First-principles data

crystal	symmetry	case	functional	remark	result
MgYRh2Sn2	C2/m	-	DFT (PBEsol)	-	DOS within ~0.4 eV of E_F 0.496 states/eV per atom
FePtRh2	#123	neutral Fe-on-Pt antisite, 32 atoms per supercell	DFT (PBEsol)	-	DOS within ~0.4 eV of E_F 1.044 states/eV per atom; spin polarisation of the electronic states near the Fermi level 7.84 %; total spin magnetic moment of the cell 33.16 μB; maximum site-projected spin moment 3.125 μB
IrRuY4	#15	neutral Y-site vacancy (4-fold site), 24 atoms per supercell	DFT-LDA	-	DOS within ~0.4 eV of E_F 0.760 states/eV per atom
AlCoIr4Pt6	#38	-	optB88-vdW	not the ground state	DOS within ~0.4 eV of E_F 1.290 states/eV per atom; spin polarisation of the electronic states near the Fermi level -11.37 %; maximum site-projected spin moment 1.697 μB
GaMg14Sn	#187	-	SCAN	-	DOS within ~0.4 eV of E_F 0.399 states/eV per atom
α-tin monoxide	#129	-	HSE06 hybrid DFT	-	DOS within ~0.4 eV of E_F 0.023 states/eV per atom
InIrRhZr	#119	-	optB88-vdW	-	DOS within ~0.4 eV of E_F 0.333 states/eV per atom
Pd3Se4	#141	-	HSE12s	-	DOS within ~0.4 eV of E_F 0.345 states/eV per atom